Computed values

formula	symmetry	functional	bulk modulus [GPa]
B6 Sc1 V1 Zr1	P-6m2	r²SCAN	225
BaLa4Ti4O15	P-3	r²SCAN	144